Boltzmann equation in r2SCAN+rVV10, with S's mass set to 79 predicts that Ge8Se7S [P-1] (temperature: 300, mass of: S, mass: 79.0) has a Γ_4ph/Γ_total of heat-carrying phonons at 300 K (r2SCAN, BTE, mass of one element changed) of 10.0 %, a κ-weighted median phonon MFP at 300 K with mass substitution on one element (Boltzmann transport, r2SCAN meta-GGA) of 28.2 nm, a BTE-calculated LTC along the a axis at 300 K using r2SCAN with one element assigned a different mass of 6.61 W/(m K), a κL along b at 300 K (r2SCAN, phonon BTE, modified mass for one element) of 6.49 W/(m K) and a κL along c at 300 K (r2SCAN BTE, mass of one atomic species changed) of 2.11 W/(m K).